[DFT-PBEsol] chalcopyrite CuGaSe2, (001) in-plane biaxial strain of +1.6%: a-axis lattice constant = 5.664 Å, c lattice constant = 10.87 Å, density ρ = 5.549 g/cm³, average nearest-neighbour interatomic distance = 2.409 Å, minimum first-shell distance around Ga = 2.442 Å, longest Ga–neighbour distance in the first coordination sphere = 2.442 Å [lab value: unstrained CuGaSe2 (chalcopyrite, I-42d): a = 5.604, c = 11.089 Å, density 5.56 g/cm³]
[PBE+U] CdCr2B2O7 [Pmn2_1]: a-axis lattice constant = 11.56 Å, b lattice parameter = 5.357 Å, c lattice constant = 3.996 Å
[DFT-PBEsol] Pb3ZrTi2O9 [Cm], (001) in-plane biaxial strain of +0.5%: a-axis lattice constant = 10.12 Å, b lattice parameter = 5.640 Å, c lattice constant = 6.950 Å, density ρ = 7.981 g/cm³, average nearest-neighbour interatomic distance = 2.015 Å, minimum first-shell distance around Zr = 1.969 Å
[DFT-r2SCAN] WTi3Si4 [Pmm2]: a-axis lattice constant = 3.003 Å, b lattice parameter = 8.127 Å, c lattice constant = 4.835 Å, density ρ = 6.188 g/cm³, average nearest-neighbour interatomic distance = 2.616 Å, minimum first-shell distance around Si = 2.592 Å